Compound & Space group & System & Functional & Remark & Result \\
\hline
amorphous In-Ga-Zn oxide (In:Ga:Zn = 3:1:1) & - & O atom (bonded to 3 In and 1 Ga; 3.86 Å from the defect) at an O vacancy holding two H (charge +2; as one H on metal and a hydroxyl; the missing O was bonded to 3 In; nearest metals In at 1.8 Å, In at 2.5 Å, In at 2.7 Å, Zn at 3.3 Å and In at 3.5 Å) & DFT-r2SCAN & not checked against measurements; a learned potential made the glass; without the cell's charged background, about 0.2 eV higher per unit of positive charge; with the core hole its sign may differ & initial-state O 1s core-level binding energy shift relative to the O average in the defect-free film 0.30 eV; initial-state O 1s core-level shift (CLS) from the same atom's binding energy in the pristine structure -0.04 eV \\
titanium disilicide (TiSi2) & Cmcm & Ti lattice sites left vacant at random, Ti-site fraction 9%, overall site fraction 3.0/100 & DFT-PBEsol & - & root-mean-square displacement of atoms from their ideal lattice positions 0.08 Å; largest principal strain against the perfect crystal at equal volume (in any cell, uncertain by up to 2 points) 0.4 % \\
surface reaction CH2OH_ads → HCHO_ads + H_ads on single-crystal Mo(321) & - & - & harmonic transition-state theory on RPBE//rev-vdW-DF2 & - & decadic logarithm of the forward rate coefficient in s⁻¹ at 200 °C 7.8; decadic logarithm of the forward rate coefficient in s⁻¹ at 300 °C 8.6; decadic logarithm of the forward rate coefficient in s⁻¹ at 400 °C 9.3; base-10 logarithm of the per-site reverse rate constant in s⁻¹ at 300 °C and unit coverages -1.1 \\
CH3NH adsorbed on CoSi(100) exposing both Co and Si atoms & - & - & optB88-vdW//rev-vdW-DF2 & the same calculation in rev-vdW-DF2 missed its lab check & energy of formation from CH4(g), NH3(g) and H2(g) -0.16 eV \\
amorphous oxide with a metal composition of In:Ga:Zn = 2:1:1 & - & Zn atom (bonded to 4 O; to 5 O without the defect; 3.45 Å from the defect) at interstitial H (charge -1; as a hydroxyl; nearest metals In at 2.5 Å, Zn at 2.6 Å, Ga at 2.6 Å, In at 2.6 Å and In at 3.0 Å) & DFT-r2SCAN & such values missed their lab check; a learned potential made the glass; it may ionize in a larger cell; metals trap two of the electrons, and in HSE06 such forms are almost never as stable as charge +1; includes a lasting rearrangement of the glass & ⁶⁷Zn NMR quadrupolar coupling parameter C_Q 42.9 MHz; electric field gradient asymmetry parameter 0.40 \\
gas-phase dissociative electron attachment e⁻ + InMe2(OAc) → InMe2 + OAc⁻ & - & - & B2GP-PLYP-D3(BJ)//ωB97X-D3(BJ) & not checked against measurements & thermochemical threshold at 0 K 1.40 eV \\
gas-phase dissociation Ir(allyl)(CO) → Ir(allyl) + CO & - & - & CCSD(T)//ωB97X-D3(BJ) & not checked against measurements & energy required to break the bond at T = 0 K 2.45 eV \\
clean β-Ga2O3(010) surface & - & reaction Ga* + 3 HCl(g) + CO(g) → Ga vacancy holding 3 H + GaCl3(CO)(g) at a top Ga atom (originally bonded to 3 O), 1.37 nm^2 surface supercell & r²SCAN+rVV10 & not checked against measurements; the surface is metastable, as it has a lower form & ΔE_rxn per atom removed (overall reaction) -4.33 eV \\
W (110), bare & - & bis(ethylbenzene)molybdenum adsorbed on a full inhibitor layer of ethanol (bound by EtOH → C2H5O* + ½ H2; 6.7 per nm²), simulation cell cross-section 1.48 nm² & rev-vdW-DF2//r²SCAN+rVV10 & not checked against measurements & E_ads of the molecule (negative = bound) -0.63 eV \\
H interstitial in an amorphous In-Zn mixed oxide (In:Zn = 5:1 by moles of metal) & - & defect charge -1, H bridging two In at 1.87 and 2.04 Å, H to nearest O 2.41 Å & DFT-r2SCAN & a learned potential made the glass; this method's wavenumbers just missed their lab check & harmonic ν_max of H 1444 cm^-1; Bader charge of H -0.46 e \\
a-C:H with 36 at.% H (modeled as C96H54) & - & one Cl2 molecule, lowest-energy solute site in one amorphous cell, centred 1.14 Å from the nearest atom of the solute-free host, minimum solute–host separation r(Cl–H) = 2.44 Å & PBE0-D3(BJ) on r²SCAN+rVV10 geometries & not checked against measurements; the glass is a bond-switching model; for the intact gas, which may also react with the glass & E_sol (vs. free gas, < 0 if bound) 1.73 eV \\
a-InGaZnO4 obtained at a quenching rate of 3 K ps⁻¹ & - & Zn atom (bonded to 4 O; 2.54 Å from the defect) at an O vacancy (charge +2; the missing O was bonded to 1 In, 1 Ga and 2 Zn; nearest metals Ga at 1.9 Å, In at 2.1 Å, Zn at 2.5 Å, Zn at 2.5 Å and In at 3.7 Å) & HSE06 on r²SCAN geometries & such values missed their lab check; a learned potential made the glass & ⁶⁷Zn NMR quadrupolar coupling parameter C_Q 42.7 MHz \\
clean α-Al2O3(0001) & - & etch step (*F)2(*O)3AlF → the surface without it + AlF3(g) (AlF3 leaving; once the site has reacted with 3 HF), 1.37 nm^2 surface supercell & ωB97M-V//r²SCAN+rVV10 & not checked against measurements; it's only for a move to another site; other bonds change too & reaction energy with the products still adsorbed 1.29 eV \\
amorphous oxide with a metal composition of In:Ga:Zn = 1:2:1 & - & Ga atom (bonded to 4 O; to 5 O without the defect; 3.68 Å from the defect) at interstitial H (charge -1; as a hydroxyl; nearest metals Ga at 2.3 Å, Zn at 2.3 Å, In at 2.6 Å, Ga at 2.8 Å and Ga at 3.0 Å) & DFT-r2SCAN & not checked against measurements; a learned potential made the glass; it may ionize in a larger cell; metals trap two of the electrons, and in HSE06 such forms are almost never as stable as charge +1; without the cell's charged background, about 0.2 eV higher per unit of positive charge; with the core hole its sign may differ & initial-state Ga 1s core-level binding energy shift relative to the Ga average in the defect-free film 0.11 eV; initial-state Ga 1s core-level shift (CLS) from the same atom's binding energy in the pristine structure 0.05 eV \\
hydroxylated α-cristobalite SiO2(101) with 4.9 single silanols per nm² & - & reaction O-H* + SiH3(NSi2H6) → O-SiH3* + disilazane (first ligand exchange), periodic surface cell, 1.63 nm² & rev-vdW-DF2//r²SCAN+rVV10 & not checked against measurements & adsorption energy of the reactant before it reacts (negative values mean binding) -0.49 eV; net reaction energy including product desorption, from separated reactants to separated products -0.45 eV; reaction energy ΔE, separated reactants → adsorbed products (before desorption) -0.82 eV; desorption energy of the gas-phase product 0.37 eV \\
gaseous AsCl2(OtBu) & - & name: (tert-butoxy)dichloroarsine & ωB97X-D3(BJ) & - & distance between the central As atom and a coordinating Cl atom 2.191 Å; distance between As and O 1.727 Å; Cl–As–Cl valence angle 97 degrees; smallest ∠(Cl–As–O) 103 degrees; maximum bond angle θ(Cl-As-O) 104 degrees \\